We ran one-shot HSE06 on r²SCAN+rVV10 orbitals and geometries on a free-standing (101) slab of tetragonal (P42/nmc) Hf₀.₅Zr₀.₅O₂ with 6 cation layers (indexed on a 3.6 × 3.6 × 5.2 Å cell, Hf and Zr in alternate planes, bare, doped with 2 N for O and 1 O vacancy per 45 Å² cell, dopants in the second cation layer) (remark: not checked against measurements; the doped film is only metastable) and found that its dissolution energy of N from NH₃ with formation of H₂O is 2.091 eV per N. We ran one-shot HSE06 on r²SCAN+rVV10 orbitals and geometries on a free-standing (001) film of 6 cation layers cut from monoclinic (P21/c) HfO2 (2×1 cell, bare, doped with 2 N for O and 1 O vacancy per 53 Å² cell, dopants in the outermost cation layer) (remark: not checked against measurements) and found that its dissolution energy of N from NH₃ with formation of H₂O is 2.465 eV per N. When a polar o-phase (Pca21) ZrO₂ (100) film with 6 layers of metal ions and vacuum on both sides (polar axis c, 1×2 cell, bare, doped with 2 N for O and 1 O vacancy per 51 Å² cell, dopants in the outermost cation layer) is calculated with r²SCAN+rVV10 (remark: not checked against measurements; the doped film is only metastable), the dissolution energy of N from NH₃ with formation of H₂O is 3.001 eV per N and the vacuum-level step change ΔΔE_vac (doped minus undoped, dopant side minus opposite side) is -0.58 eV.